DFT results

crystal; space group; method; remark; ΔE_mix vs. I4/mcm InGaSe2 and I4/mcm InGaTe2 [meV atom⁻¹]
orthorhombic In2Ga2TeSe3; Fmm2; DFT-PBE; doubtful: it includes the strain energy of another functional's geometry; 8.843